formula	system	method	remark	result
SiO2(101) surface in the α-cristobalite phase with a silanol number of 4.9 OH/nm² (single silanols)	etch step (*O)2ZrF2 + HF(g) + H2O(g) → (*O)ZrF3···*OH + H2O(g) (HF adding across the Zr-O back bond, with H2O as the proton's relay; once the site has reacted with 1 HF; Zr in place of the reacting Si atom; the site also has a dative bond to *OH), 1.63 nm² surface cell	r²SCAN+rVV10	not checked against measurements	ΣE(isolated products) − ΣE(isolated reactants) -0.81 eV; ΔE_rxn (separated reactants → separated products, best site found) -0.89 eV
clean ruthenium (0001) surface	reaction HfCp(NMe2)3 → C11H22HfN3* + H* (by C-H scission; HfCp(NMe2)3 = (cyclopentadienyl)tris(dimethylamido)hafnium) at a full inhibitor layer of butylamine (bound by BuNH2 → C4H10N* + ½ H2; 2.5 per nm²), less one molecule per cell,, 1.57 nm² supercell	r²SCAN+rVV10	not checked against measurements	reaction energy to the adsorbed products, relative to the separated reactants -2.00 eV
transfer of the cyclo-C(CH2CH2)CHCHCHCH ligand from the Mo adatom of Mo(cyclo-C(CH2CH2)CHCHCHCH)* to the Mo(110) surface	-	RPBE//rev-vdW-DF2	this method puts whole depositions too far uphill	energy change of the surface reaction, each species adsorbed on its own -0.34 eV
Si(110), with one H on each top Si atom	reaction Si-H* + BuSH → Si-SBu* + H2 (BuSH = butanethiol), 1.25 nm² cell	ωB97M-V//r²SCAN+rVV10	not checked against measurements	reaction energy to the adsorbed products, relative to the separated reactants -0.76 eV; ΔEr for non-interacting reactants going to non-interacting products -0.71 eV; gaseous product desorption energy 0.05 eV
reaction step from Al(CH3)3Cl* and Rh(PF3)2* to Rh(CH3)(PF3)2* and Al(CH3)2Cl* on the Rh(211) facet	-	rev-vdW-DF2	this method puts whole depositions too far uphill; a pose with a barely broken bond is lower	energy change of the surface reaction, each species adsorbed on its own -0.95 eV